Formula & Symmetry & Functional & Result \\
\hline
SrMgPdZn & R3m & r2SCAN meta-GGA & stiffness coefficient c$_{11}$ 86.9 GPa; stiffness coefficient c$_{12}$ 50.4 GPa; stiffness coefficient c$_{13}$ 18.9 GPa; stiffness coefficient c$_{33}$ 61.0 GPa; stiffness coefficient c$_{44}$ 13.2 GPa; stiffness coefficient c$_{14}$ -0.9 GPa \\
Ti3Fe8In & R3m & r2SCAN meta-GGA & stiffness coefficient c$_{11}$ 264 GPa; stiffness coefficient c$_{12}$ 82.9 GPa; stiffness coefficient c$_{13}$ 71.2 GPa; stiffness coefficient c$_{33}$ 274 GPa; stiffness coefficient c$_{44}$ 76.8 GPa; stiffness coefficient c$_{14}$ -16.3 GPa \\
Y4GeSeS2 & P2/m & r2SCAN meta-GGA & stiffness coefficient c$_{46}$ 21.5 GPa \\
CoCrWO$_{6}$ & P4$_{2}$nm & r²SCAN+U & stiffness coefficient c$_{11}$ 293 GPa; stiffness coefficient c$_{12}$ 204 GPa; stiffness coefficient c$_{13}$ 140 GPa; stiffness coefficient c$_{33}$ 462 GPa; stiffness coefficient c$_{44}$ 127 GPa; stiffness coefficient c$_{66}$ 234 GPa \\
Ti5Ir & Cmmm & r2SCAN meta-GGA & stiffness coefficient c$_{11}$ 196 GPa; stiffness coefficient c$_{12}$ 95.8 GPa; stiffness coefficient c$_{13}$ 103 GPa; stiffness coefficient c$_{22}$ 233 GPa; stiffness coefficient c$_{23}$ 97.0 GPa; stiffness coefficient c$_{33}$ 216 GPa \\
zinc hexafluorosilicate & R$\bar{3}$ & r2SCAN meta-GGA & stiffness coefficient c$_{11}$ 77.9 GPa; stiffness coefficient c$_{12}$ -9.7 GPa; stiffness coefficient c$_{13}$ 34.4 GPa; stiffness coefficient c$_{33}$ 122 GPa; stiffness coefficient c$_{44}$ 56.8 GPa; stiffness coefficient c$_{14}$ -23.2 GPa \\
MgFe$_{2}$Al$_{10}$ & Cmcm & r2SCAN meta-GGA & stiffness coefficient c$_{44}$ 68.5 GPa; stiffness coefficient c$_{55}$ 51.5 GPa; stiffness coefficient c$_{66}$ 60.4 GPa \\
NaAuSe$_{2}$ & P2$_{1}$/c & r2SCAN meta-GGA & stiffness coefficient c$_{11}$ 46.9 GPa; stiffness coefficient c$_{12}$ 21.4 GPa; stiffness coefficient c$_{13}$ 26.6 GPa; stiffness coefficient c$_{22}$ 36.0 GPa; stiffness coefficient c$_{23}$ 20.2 GPa; stiffness coefficient c$_{33}$ 50.4 GPa \\